Simulation summary

1. δ-AuSn, +3% equibiaxial strain in (11-20), other strain components zero: PBE computed band gap 0.00 eV; vs expt.: unstrained AuSn (B8_1, P63/mmc): band gap = 0 eV (a metal, no gap)
2. ZnTe (space group F-43m), -1.5% biaxial strain in the (110) plane, other dimensions held: HSE06 computed band gap 2.39 eV; vs expt.: unstrained ZnTe (F-43m): band gap = 2.3 eV (bulk)
3. AlN, -1% (0001) biaxial strain: HSE06 computed band gap 5.70 eV; vs expt.: unstrained AlN (wurtzite, P63mc): band gap = 6.28 eV (300 K)
4. WC-type TaN, +3% uniaxial strain parallel to [0001]: LDA computed band gap 0.00 eV; vs expt.: unstrained TaN (ε, hexagonal, P-62m): band gap = 0 eV (a metal, no gap)